Calculated properties

Task: estimate the DFT (r2SCAN) result for an In atom (with a share of the trapped electrons; neighbours O at 2.14, 2.14 and 2.18 Å; nearest metal In at 2.96 Å; 1.87 Å from the defect) at an O vacancy (charge 0; the missing O was bonded to 3 In; nearest metals In at 1.9 Å, In at 2.0 Å, In at 3.0 Å, Zn at 3.3 Å and In at 3.6 Å) in underdense amorphous InGaZnO4 of density 4.75 g/cm³ (remark: not checked against measurements; a learned potential made the glass; with the core hole its sign may differ).
Answer: initial-state ΔBE(In 1s) vs. the In mean in the defect-free film 0.06 eV and initial-state In 1s core-level shift (CLS) from the same atom's binding energy in the pristine structure 0.07 eV